Calculated properties

orthorhombic TiSnO4 (Cmmm, no. 65) by r²SCAN, averaged at 300 K -> average effective mass of holes 1.716 m_e
orthorhombic InBO3 (Pnnm, no. 58) by r²SCAN, averaged at 300 K -> average effective mass of holes 2.12 m_e